Computed values

formula, case, theory, remark, energy to split into adsorbed clusters of 4 and 2 atoms [eV]
Cu_6 on bare Ge(100)-p(2×2) with tilted (buckled) dimers, "most favorable adsorption geometry found, cluster unreacted with the surface", HSE06+D3(BJ)//r2SCAN+rVV10, the same calculation in r2SCAN+rVV10 missed its lab check; an atom lies within the surface; includes a change of depth between the clusters; rests on an intact structure that is metastable against reacting with the surface, 0.05